ZrCp(NMe2)3 adsorbed on Si(100)-(2×1), with one F on each dimer atom, adsorbed without dissociation, 0.85/nm² | r²SCAN+rVV10 (remark: at best metastable, as a reacted form is lower in r2SCAN+rVV10) | length of the shortest adsorbate-to-surface Zr-F bond 2.29 Å | length of the shortest adsorbate-to-surface N-Si bond 1.86 Å | maximum change in Zr–N bond length upon adsorption 0.329 Å | maximum change in Zr–C bond length upon adsorption -0.045 Å | maximum change in C–N bond length upon adsorption 0.039 Å